Calculated properties

We ran DFT (r2SCAN) on a Pt substitutional on Ag in wurtz-stannite GaCd₂AgS₄ (substituted fraction x = 1/4) and found that its net μ_spin per cell is 1 μB and its largest local magnetic moment (spin contribution) is 0.461 μB.

We ran DFT-LDA on Cd substituting for Cu in Cu2CoGeS4 in I-42m (1 in 8) (remark: not the ground state) and found that its net μ_spin per cell is 11 μB and its largest local magnetic moment (spin contribution) is 2.072 μB.

When a Mn substitutional on Zn in ZnCd₃S₃Te in Cm, no. 8 (substituted fraction x = 1/4) is calculated with DFT (PBEsol), the net μ_spin per cell is 5 μB and the largest local magnetic moment (spin contribution) is 4.147 μB.

We ran DFT (r2SCAN) on a Mg substitutional on In in InAgFr₂Cl₆ in Fm3̄m, no. 225 (substituted fraction x = 1/4) (remark: doubtful: the moment doesn't fit the electron count, so bands are partly filled on this k-mesh) and found that its net μ_spin per cell is 0.778 μB and its largest local magnetic moment (spin contribution) is 0.090 μB.

When a Cu substitutional on Si in Al₂SiO₅ in Pnnm, no. 58 (substituted fraction x = 1/4) is calculated with DFT (r2SCAN), the net μ_spin per cell is 3 μB and the largest local magnetic moment (spin contribution) is 1.117 μB.

We ran DFT (PBEsol) on a Hg substitutional on In in InRbCs₂I₄ in P2/m, no. 10 (substituted fraction x = 1/4) and found that its net μ_spin per cell is 1 μB and its largest local magnetic moment (spin contribution) is 0.393 μB.

When a neutral Ca vacancy (6-fold site) in AgRh₃Ca₂O₈ in R3m, no. 160 (56 atoms/cell) is calculated with DFT (r2SCAN), the net μ_spin per cell is 2 μB.

We ran r2SCAN+rVV10 on Ag substituting for Mo in 2H-MoTe2 in P63/mmc (1 in 8) (remark: doubtful: the moment doesn't fit the electron count, so bands are partly filled on this k-mesh) and found that its net μ_spin per cell is 1.222 μB and its largest local magnetic moment (spin contribution) is 0.924 μB.

We ran DFT (PBEsol) on Sn substituting for In (site 2 of 4) in In4NAs3 in P21 (1 in 16) (remark: doubtful: the moment doesn't fit the electron count, so bands are partly filled on this k-mesh) and found that its net μ_spin per cell is 0.591 μB and its largest local magnetic moment (spin contribution) is 0.060 μB.

When Sc substituting for Ni in Ni2SiO4 in Fd-3m (1 in 16) is calculated with DFT (PBEsol), the net μ_spin per cell is 29 μB and the largest local magnetic moment (spin contribution) is 1.567 μB.

We ran hybrid DFT (HSE06) on a neutral Y interstitial in NiY₆Sb₂ in P6̄2m, no. 189 (27 atoms/cell) (remark: doubtful) and found that its net μ_spin per cell is 5.641 μB.

We ran DFT (PBEsol) on a neutral Gd interstitial in Gd₂Cl₃ in C2/m, no. 12 (30 atoms/cell) and found that its net μ_spin per cell is 92 μB and its largest local magnetic moment (spin contribution) is 7.103 μB.

When Na substituting for V in Ta2VO6 in P42/mnm (1 in 4) is calculated with DFT (PBEsol) (remark: not the ground state), the net μ_spin per cell is 8 μB and the largest local magnetic moment (spin contribution) is 1.887 μB.

We ran DFT (PBEsol) on a neutral Rh-on-Ru antisite defect in CoRhRu in P3m1, no. 156 (27 atoms/cell) (remark: doubtful) and found that its net μ_spin per cell is 14.2 μB.

We ran DFT (r2SCAN) on a Pd substitutional on Ga (site 1 of 2) in Ga₄CaO₇ in C2/c, no. 15 (doped with 6.25% palladium) and found that its net μ_spin per cell is 1 μB and its largest local magnetic moment (spin contribution) is 0.514 μB.

We ran WC on P substituting for O in rutile SnO2 in P42/mnm (6.25% P) and found that its net μ_spin per cell is 0.926 μB and its largest local magnetic moment (spin contribution) is 0.302 μB.